Calculated properties

r²SCAN run on W3B2 (space group P4/mbm) finished: plasma energy ħω_p = 6.05 eV, Fermi velocity vF (rms) = 6.32 ×10⁵ m/s, ρλ = 9.26 ×10⁻¹⁶ Ω m², ωp,min = 5.49 eV, ωp,max = 6.31 eV, electrical resistivity times electron mean free path (ρ·λ) for transport along the best axis = 8.89 ×10⁻¹⁶ Ω m²
r²SCAN run on Cu3Sr3Si (space group C2/m) finished: plasma energy ħω_p = 2.41 eV, Fermi velocity vF (rms) = 3.57 ×10⁵ m/s, ρλ = 32.8 ×10⁻¹⁶ Ω m², ωp,min = 1.49 eV, ωp,max = 2.81 eV, electrical resistivity times electron mean free path (ρ·λ) for transport along the best axis = 25.3 ×10⁻¹⁶ Ω m²
r²SCAN run on Ti5Ag (space group Cmmm) finished: plasma energy ħω_p = 2.17 eV, Fermi velocity vF (rms) = 2.14 ×10⁵ m/s, ρλ = 24.0 ×10⁻¹⁶ Ω m², ωp,min = 1.82 eV, ωp,max = 2.41 eV, electrical resistivity times electron mean free path (ρ·λ) for transport along the best axis = 20.7 ×10⁻¹⁶ Ω m²
r²SCAN run on TaVC2 (space group R-3m) finished: plasma energy ħω_p = 4.52 eV, Fermi velocity vF (rms) = 4.73 ×10⁵ m/s, ρλ = 12.1 ×10⁻¹⁶ Ω m², ωp,min = 4.48 eV, ωp,max = 4.61 eV, electrical resistivity times electron mean free path (ρ·λ) for transport along the best axis = 11.6 ×10⁻¹⁶ Ω m²
r²SCAN run on Y4InC2Bi (space group P-6m2) finished: plasma energy ħω_p = 3.96 eV, Fermi velocity vF (rms) = 7.18 ×10⁵ m/s, ρλ = 26.1 ×10⁻¹⁶ Ω m², ωp,min = 0.30 eV, ωp,max = 4.84 eV, electrical resistivity times electron mean free path (ρ·λ) for transport along the best axis = 17.5 ×10⁻¹⁶ Ω m²
r²SCAN run on AgMgSrBa (space group Amm2) finished: plasma energy ħω_p = 3.11 eV, Fermi velocity vF (rms) = 4.59 ×10⁵ m/s, ρλ = 25.1 ×10⁻¹⁶ Ω m², ωp,min = 2.58 eV, ωp,max = 3.53 eV, electrical resistivity times electron mean free path (ρ·λ) for transport along the best axis = 21.0 ×10⁻¹⁶ Ω m²
r²SCAN run on Ni2IrZn8 (space group C2/m) finished: plasma energy ħω_p = 5.02 eV, Fermi velocity vF (rms) = 6.84 ×10⁵ m/s, ρλ = 13.9 ×10⁻¹⁶ Ω m², ωp,min = 4.54 eV, ωp,max = 5.33 eV, electrical resistivity times electron mean free path (ρ·λ) for transport along the best axis = 12.4 ×10⁻¹⁶ Ω m²
r²SCAN run on Pd8GeAs2 (space group C2/m) finished: plasma energy ħω_p = 4.22 eV, Fermi velocity vF (rms) = 5.39 ×10⁵ m/s, ρλ = 15.7 ×10⁻¹⁶ Ω m², ωp,min = 3.43 eV, ωp,max = 4.69 eV, electrical resistivity times electron mean free path (ρ·λ) for transport along the best axis = 13.9 ×10⁻¹⁶ Ω m²
r²SCAN run on Zr2HfMgN (space group P4/mmm) finished: plasma energy ħω_p = 3.74 eV, Fermi velocity vF (rms) = 4.21 ×10⁵ m/s, ρλ = 15.5 ×10⁻¹⁶ Ω m², ωp,min = 3.52 eV, ωp,max = 3.84 eV, electrical resistivity times electron mean free path (ρ·λ) for transport along the best axis = 15.2 ×10⁻¹⁶ Ω m²
r²SCAN run on Nb2FeCo9 (space group P4/mmm) finished: plasma energy ħω_p = 3.37 eV, Fermi velocity vF (rms) = 3.37 ×10⁵ m/s, ρλ = 16.4 ×10⁻¹⁶ Ω m², ωp,min = 2.61 eV, ωp,max = 3.70 eV, electrical resistivity times electron mean free path (ρ·λ) for transport along the best axis = 13.3 ×10⁻¹⁶ Ω m²
r²SCAN run on Ga3Pd4ScCa2 (space group P-4m2) finished: plasma energy ħω_p = 3.35 eV, Fermi velocity vF (rms) = 3.96 ×10⁵ m/s, ρλ = 18.7 ×10⁻¹⁶ Ω m², ωp,min = 2.19 eV, ωp,max = 3.79 eV, electrical resistivity times electron mean free path (ρ·λ) for transport along the best axis = 14.5 ×10⁻¹⁶ Ω m²
r²SCAN+rVV10 run on Rh2AgF12 (space group P-1) finished: plasma energy ħω_p = 0.36 eV, Fermi velocity vF (rms) = 0.74 ×10⁵ m/s, ρλ = 313 ×10⁻¹⁶ Ω m², ωp,min = 0.20 eV, ωp,max = 0.53 eV, electrical resistivity times electron mean free path (ρ·λ) for transport along the best axis = 158 ×10⁻¹⁶ Ω m²